Computed values

[DFT-r2SCAN] Y8IrPd2 [C2/m]: net spin moment (with spin-orbit coupling) = 0.44 μB per formula unit
[DFT-r2SCAN] PuB2C [R-3m]: net spin moment (with spin-orbit coupling) = 1.60 μB per formula unit
[DFT-r2SCAN] V9Au2Al [Pmmm]: net spin moment (with spin-orbit coupling) = 0.15 μB per formula unit
[DFT-r2SCAN] Y8Pd2Pt [C2/m]: net spin moment (with spin-orbit coupling) = 0.61 μB per formula unit
[DFT-r2SCAN] TaWNi14 [P4/mmm]: net spin moment (with spin-orbit coupling) = 3.93 μB per formula unit
[DFT-r2SCAN] La5GaSn2 [I4/mcm]: net spin moment (with spin-orbit coupling) = 2.73 μB per formula unit
[DFT-r2SCAN] Ca4RhBi [C2/c]: net spin moment (with spin-orbit coupling) = 0.22 μB per formula unit
[DFT-r2SCAN] K2NpO4(O2) [C2/m]: net spin moment (with spin-orbit coupling) = 1.00 μB per formula unit
[DFT-r2SCAN] Y4AlSb [F-43m]: net spin moment (with spin-orbit coupling) = 0.78 μB per formula unit
[r2SCAN+U] BiFe2SnO6 [P1]: net spin moment (with spin-orbit coupling) = 1.00 μB per formula unit
[DFT-r2SCAN] PtSc7Cl12 [R-3]: net spin moment (with spin-orbit coupling) = 1.00 μB per formula unit
[r2SCAN+rVV10] V3InSb5 [P6/mmm]: net spin moment (with spin-orbit coupling) = 0.50 μB per formula unit
[r2SCAN+U] Li4Mn3Sb(PO4)4 [P1]: net spin moment (with spin-orbit coupling) = 4.00 μB per formula unit
[DFT-r2SCAN] Ba2TaO5 [Pnma]: net spin moment (with spin-orbit coupling) = 1.00 μB per formula unit
[DFT-r2SCAN] WCr2Rh9 [R3m]: net spin moment (with spin-orbit coupling) = 0.45 μB per formula unit
[DFT-r2SCAN] Sr2Rh4SnBi3 [P-4m2]: net spin moment (with spin-orbit coupling) = 0.64 μB per formula unit